Q: What does ωB97M-V//r2SCAN+rVV10 give for NF3 adsorbed on bare α-quartz SiO2(0001), closed by siloxane bridges (coverage 0.70 per nm², intact) (remark: not checked against measurements)?
A: The adsorbate binding energy Eb (more negative = stronger binding) is -0.18 eV.

Q: What does r2SCAN+rVV10 give for SiCl2 adsorbed on H-terminated Si(100)-(2×1) with one H per dimer atom (molecular adsorption, coverage 0.85 nm⁻²) (remark: not checked against measurements; at best metastable, as a reacted form is lower in r2SCAN+rVV10)?
A: The adsorbate binding energy Eb (more negative = stronger binding) is -0.63 eV.

Q: What does RPA+rSE@PBEsol//r2SCAN+rVV10 give for Mo(CO)6 adsorbed on hydroxylated m-HfO2(-111), 2.3 terminal + 2.3 bridging OH nm⁻² (molecular adsorption, coverage 0.76 nm⁻²) (remark: not checked against measurements; a bond of the surface opens)?
A: The adsorbate binding energy Eb (more negative = stronger binding) is -1.01 eV.